{"compound": "Mn on a Si site at the Si-terminated CoSi2(111)/N-terminated wurtzite AlN(000-1) coincidence interface", "system": "one solute per 1.10 nm² of interface, lattice-matched at 9:13 surface cells with a 13.9° twist, mismatch strain of 0.7% and 0.7% taken up by AlN", "method": "DFT (PBEsol)", "remark": "not checked against measurements; an idealized interface, with no sites tried inside the AlN", "segregation energy from a substitutional site in bulk CoSi2 (negative if bound) (most stable site) [eV]": -0.51}
{"compound": "substitutional Sn on the Co site at the coincidence-site interface of Si-terminated CoSi2(111) and β-Si3N4(0001)", "system": "substituting on the most compressed Co site, one solute atom per 0.49 nm², matched at 4:1 surface cells, rotated by 0°, Si3N4 strained by -1.2% and -1.2%", "method": "DFT (r2SCAN)", "remark": "not checked against measurements; an idealized interface, with no sites tried inside the Si3N4; depends on the coverage, as the cell is narrow; the solute relaxes over 1 Å off that site", "segregation energy from a substitutional site in bulk CoSi2 (negative if bound) [eV]": -0.34}
{"compound": "P on the Co sublattice at the Σ3 (112)[1-10] symmetric tilt GB of CaF2-type CoSi2", "system": "solute swapped for a Co atom 1.1 Å from the plane of the boundary, one per 1.04 nm² of boundary area", "method": "DFT (r2SCAN)", "remark": "not checked against measurements", "segregation energy from a substitutional site in bulk CoSi2 (negative if bound) [eV]": -0.52}